DFT results

Within r2SCAN+rVV10, bare Cu(110) following chlorine adsorption, 5.6 × 10¹⁴ cm⁻² Cl added (0.72 nm² supercell) is found to have a ⟨q_Bader⟩, added Cl, CN_Cu = 2 of -0.51 e and a r(Cl-Cu), average bond length for added Cl atoms bonded to 2 Cu of 2.216 Å.
Within BEEF-vdW on rescaled rev-vdW-DF2 geometries, subsurface B (interstitial) at stepped Mo(321) (1.8 B/nm², most stable site at depth ≤ 2.15 Å) (remark: the same calculation in rev-vdW-DF2 missed its lab check on pure metals) is found to have an energy change on absorbing one boron atom from BH3 gas, leaving 3/2 H2 in the gas phase (negative if energy is released) of -0.11 eV and an energy relative to adsorbed B of 0.96 eV.
the reaction SiH2Cl* → SiHCl* + H* on Si-terminated tetragonal MoSi2(112) was studied in optB88-vdW//rev-vdW-DF2 (remark: the same calculation in rev-vdW-DF2 missed its lab check; no saddle, as the path falls straight to the products), where its barrier along the proposed path, relative to the adsorbed reactant equals 0.50 eV.
Within r2SCAN meta-GGA, C at the O position in rocksalt magnesium oxide (charge +4, atom: C with 3 O at 1.47 Å and 4 Mg at 2.14 to 2.24 Å, part of the defect) is found to have a QTAIM atomic charge of C in the ground state of 0.64 e.
Br2 on fluorinated monoclinic HfO2(-111) with 18.3 F/nm² (molecular adsorption, coverage 0.76 nm⁻²) was studied in RPBE-D3//r2SCAN+rVV10 (remark: not checked against measurements; the surface is metastable, as it has a lower form), where its E_ad (negative values indicate attraction to the surface) equals -0.22 eV.
Within RPBE at r2SCAN's lattice, the Si–vacancy complex (Si_Ga–Vac_Ga) in IGZO (P2/m) (row-type Ga/Zn arrangement, net charge: -2, defect symmetry: C1) is found to have a mean Si–O distance (defect Si to 2 O neighbours) of 1.637 Å.
Within r2SCAN+rVV10, vacancy-compensated Eu-doped Pca2₁ HfO2, Eu on 12.5% of cation sites and vacancies on 3.12% of O sites (zero external stress, random alloy modelled by one Hf28Eu4O62 SQS) (remark: not checked against measurements) is found to have an ε_∞ (mean) of 4.62.
The reaction HfCp2Cl2 → Hf(C5H5)2Cl* + Cl* (HfCp2Cl2 = dichlorobis(cyclopentadienyl)hafnium) at a full inhibitor layer of butanethiol (bound by BuSH → C4H9* + S* + ½ H2; 2.7 per nm²), less one molecule per cell, on clean W(110) surface (1.48 nm² surface unit cell, gas-phase pressure of 10 Pa) was studied in transition-state theory on optB88-vdW//r2SCAN+rVV10 (remark: not checked against measurements; the inhibitors move aside, over an unknown barrier; with estimated vibrations), where its log10 of the site-normalized forward reaction rate in s⁻¹ at 250 °C, treating the reaction as irreversible equals 4.1.
the gas-phase dissociative ionization e⁻ + RuHCl3 → RuCl3⁺ + H + 2 e⁻ was studied in B2GP-PLYP-D3(BJ)//ωB97X-D3(BJ) (remark: not checked against measurements; a ground state's spin is unsure), where its minimum energy thermochemically required for the reaction at 0 K equals 11.71 eV.
Within a collision-limit estimate on ωB97M(2)//PBE0-D3(BJ), the gas-phase reaction PdI → Pd + I (remark: not checked against measurements) is found to have a log10 of an upper bound on the high-pressure rate constant in s⁻¹ at 200 °C of -7.2, a log10 of an upper bound on the high-pressure rate constant in s⁻¹ at 300 °C of -3.5 and a log10 of an upper bound on the high-pressure rate constant in s⁻¹ at 400 °C of -1.0.
Within ωB97M-V//ωB97X-D3(BJ), gaseous TiF2(NMe2) (name: (dimethylamido)difluorotitanium) (remark: not checked against measurements) is found to have a vertical ionization potential of 7.82 eV, an adiabatic ionization energy of 7.59 eV and a VEA of 0.35 eV.
iPr-amd adsorbed on Ni-terminated δ-Ni2Si(100) (axes b < a < c) (iPr-amd: N,N'-diisopropylacetamidinate) was studied in rev-vdW-DF2, where its net QTAIM charge on the adsorbate equals -0.61 e, its work function change upon adsorption at one adsorbate per 1.57 nm² equals -1.02 eV and its highest harmonic vibrational frequency of the adsorbate equals 3065 1/cm.
Within optB86b-vdW on r2SCAN geometries, vacancy-mediated Ru diffusion in titanium carbide (Fm-3m) (substituting for C, as a complex with a vacant C site) (remark: not checked against measurements) is found to have a solute–vacancy binding enthalpy at 0 K (positive when the pair is bound) of 0.66 eV.
the Ru(0001) surface reaction between an adsorbed hfac ligand and HCOOH* that produces H(hfac)* and HCOO* (Hhfac: hexafluoroacetylacetone (enol), hfac: hexafluoroacetylacetonate) was studied in r2SCAN+rVV10//rev-vdW-DF2 (remark: not checked against measurements), where its reaction energy at infinite separation of the adsorbed species equals -0.68 eV.
Within harmonic transition-state theory on r2SCAN+rVV10//rev-vdW-DF2, the dissociation of adsorbed OH into adsorbed H and O on Ir(211) (remark: the same calculation in rev-vdW-DF2 missed its lab check on barriers) is found to have a log10 k_fwd (s⁻¹) at 200 °C of 4.1, a log10 k_fwd (s⁻¹) at 300 °C of 5.6, a log10 k_fwd (s⁻¹) at 400 °C of 6.7 and a log10 of the reverse rate constant in s⁻¹ at 300 °C, per site at unit coverages of 2.0.
H at the N position in rocksalt zirconium nitride (Fm-3m) was studied in RPBE (remark: not checked against measurements), where its trace of the relaxation volume tensor equals 0.0 Å³, its slope of the defect formation energy versus biaxial strain in the (001) plane (tensile positive) equals -1 meV/% and its dE_f/dε (uniaxial stress ∥ [100], tensile ε > 0) equals 0 meV/%.
Within r2SCAN+rVV10//rev-vdW-DF2, Ir(EtCp) adsorbed on Al/Ir-terminated IrAl(110) (remark: the same calculation in rev-vdW-DF2 missed its lab check) is found to have a formation energy relative to Ir(s), CH4(g) and H2(g) of 7.00 eV.
the gas-phase oxidative addition Rh(acac)(cod) + HCl → RhH(acac)(cod)Cl (acac: acetylacetonate, cod: 1,5-cyclooctadiene) was studied in PW6B95-D3(BJ)//ωB97X-D3(BJ) (remark: the same calculation in ωB97M-V missed its lab check on transition metals' reaction enthalpies; a species has a lower, rearranged form), where its enthalpy of reaction at 298 K equals 8.5 kJ/mol.
interstitial nitrogen just below the aluminum-terminated (001) surface of θ-phase CuAl2 (N adlayer at 9.6 at./nm² (7 at./cell), most weakly held atom buried at its energetically preferred site 2.15–4.3 Å down, rest of the layer still on the surface) was studied in rev-vdW-DF2 (remark: this method missed its lab check on pure metals; the layer reconstructs the surface, and other reconstructions may be lower; a whole plane shifted sideways, so it may depend on the slab's size; metastable, as a structure with another adatom moved lies lower; reference state: metastable, as a structure with another adatom moved lies lower), where its energy relative to adsorbed N equals -0.35 eV.
Within r2SCAN molecular dynamics, one impact of a neutral 5 eV Cl atom on rearranged form of amorphous SiO2 with F (incident along the normal, aimed at a point 0.1 Å from the highest Si atom, on a line that passes 0.89 Å from F 0.8 Å above the top and 0.10 Å from Si 0.4 Å below the top, slab at 0 K, depths below the host's highest atom, negative above it) (remark: one trajectory, not a mean; a learned potential made the glass) is found to have a depth of the incident particle at 112.4 fs of -1.33 Å, a depth of the incident particle at 154.3 fs of -1.46 Å, a depth of the incident particle at 190.3 fs of -2.01 Å and a depth of the incident particle at 217.3 fs of -2.56 Å.
Within r2SCAN meta-GGA, Al-substituting Cl at the [001] symmetric tilt Σ5 (210) grain boundary in CsCl-type RuAl (most favorable segregation site, 1 solute per 1.19 nm²) is found to have a d_min(Cl-Ru) at the Cl solute of 2.29 Å, a d_min(Cl-Al) at the Cl solute of 2.76 Å, a Bader charge on the Cl solute atom of -0.62 e and a V_Voronoi of the Cl solute of 14.2 Å³.
A C atom (in C3H5O2; bonded to 2 O and C) of reacted EtCOOH (split into C3H5O2 (on Al) and H (on O)) on clean (0001)-oriented α-Al2O3 surface (adsorbed at an areal density of 0.73/nm²) was studied in r2SCAN ΔSCF on r2SCAN+rVV10 geometries (remark: other products may be lower; less sure, as electrons probably drifted into a level that the hole pulls down), where its C 1s core-level binding energy (CLBE, from the surface's pre-adsorption vacuum level, aligned to one measured peak) equals 293.79 eV.
the gas-phase reaction Pt(CH3)3Cp → Pt(CH3)3 + Cp was studied in a collision-limit estimate on ωB97M-V//PBE0-D3(BJ) with Lindemann falloff (remark: not checked against measurements), where its log10(k_max / s⁻¹) at 300 °C in 100 Pa N2, with k_max an upper bound on the rate constant equals -7.5.
The reaction H2O(g) → O(surface) + H2(g) on Si0.5Ge0.5(100)-(2×1):H surface (one H on each dimer atom) with 6.5 O per nm² then adsorbed (1.23 nm² supercell) was studied in rev-vdW-DF2//r2SCAN+rVV10 (remark: r2SCAN+rVV10 missed its lab check on metals; a rebuilt layer, which a real surface needn't reach; one random arrangement of the alloy), where its cumulative average reaction energy up to this coverage, starting from zero equals -1.23 eV.
The (10-11) facet of vanadium disilicide (P6_222) (outer planes as cut: VSi/V/VSi/Si at depths of 0.0/0.6/1.1/1.7 Å) was studied in r2SCAN+rVV10//rev-vdW-DF2 (remark: not checked against measurements), where its surface formation energy (at mid-range chemical potentials) equals 3.00 J m⁻².
a two-atom system of uncharged Ti and Ru in free space (b = 0 trajectory on the lowest electronic state found, as a function of relative translational energy) was studied in scalar-relativistic MP2 (remark: not checked against measurements; far from CCSD(T), as second order isn't enough), where its distance of closest approach r_0 at E = 30 eV equals 1.182 Å.
Within transition-state theory on ωB97M-V//r2SCAN+rVV10, SnCl4 adsorbed on amorphous Si3N4 surface with 4.3 NH2 nm⁻² and 4.3 NH nm⁻² (1.16 nm² surface unit cell, gas-phase pressure of 10 Pa) (remark: not checked against measurements; one patch of a glass that a learned potential made; the slab has a lower form) is found to have a log10 θ_eq of the intact molecule at 250 °C, neglecting reactions of -0.2.
Within r2SCAN meta-GGA, an O atom (neighbours In at 2.05 Å (which has 5 O), In at 2.11 Å (6 O), Zn at 2.16 Å (5 O), In at 2.19 Å (6 O)) in amorphous indium gallium zinc oxide with an atomic ratio of In:Ga:Zn = 4:1:1 (pristine structure from quench run 3) (remark: not checked against measurements; a learned potential made the glass) is found to have an initial-state O 1s core-level binding energy shift relative to the O average in the defect-free film of 0.16 eV.
Within ωB97M-V/C-PCM//B3LYP-D4, the aqueous cleavage of the Y-O bond of YF2(H2O)-OY(OH)2(H2O) (a cluster model of Y2O3) by HCl (3 further explicit waters, etchant at 1 mol/L, its parts already together, a path on which the metal first binds the new group) (remark: this method missed its lab check; includes the metal's uptake of water; the metal may hold too few waters; forms with a further bridge, which can be much lower, were left out) is found to have a Gibbs free energy of association of the separated reactants into the reactant complex at 25 °C of -183.6 kJ/mol, a G(TS1) − G(separated reactants) for Y–Cl formation at 25 °C of -181.2 kJ/mol, a Gibbs free energy change from the separated reactants to the bond-intact intermediate bearing a new non-water ligand on the metal center at 25 °C of -181.7 kJ/mol and a relative Gibbs energy of the post-reaction complex (25 °C, separated reactants as zero) of -111.8 kJ/mol.
An O atom (bonded to 4 Hf at 2.11 to 2.43 Å; 3.1 Å into the amorphous HfO2 from the interface) in a stack of a-HfO2-coated WS2 monolayer was studied in PBEsol ΔSCF on HSE06+D3(BJ) geometries (remark: atoms' shifts narrowly missed their lab check; one small model of the interface), where its oxygen 1s binding energy minus its average over the interior of the amorphous HfO2 layer equals 0.03 eV, its initial-state component of the oxygen 1s chemical shift from the mean peak position inside the amorphous HfO2 equals 0.04 eV and its final-state contribution to the O 1s core-level shift relative to the mean line inside the amorphous HfO2 equals -0.01 eV.
Within r2SCAN meta-GGA, an O atom (bonded to 2 In and 1 Ga; 2.63 Å from the defect) at an O vacancy holding one H (charge -1; as H on metal; the missing O was bonded to 2 In, 1 Ga and 1 Zn; nearest metals In at 1.5 Å, In at 1.8 Å, In at 2.6 Å, In at 2.8 Å and Ga at 3.4 Å) in amorphous indium gallium zinc oxide with an atomic ratio of In:Ga:Zn = 2:3:1 (remark: such values missed their lab check; a learned potential made the glass; metals trap two of the electrons, and in HSE06 such forms are almost never as stable as charge +1) is found to have a ¹⁷O NMR quadrupolar coupling parameter C_Q of 4.08 MHz and an asymmetry η_Q of the quadrupole coupling tensor of 0.69.
Within PBE0-D3(BJ), the gas-phase reaction TiCp(OMe)3 + H2O → TiCp(OH)(OMe)2 + MeOH (remark: not checked against measurements) is found to have a reaction enthalpy at 298 K of 12.1 kJ/mol and an entropy change of the reaction at 298 K and 1 bar of 8 J/(mol K).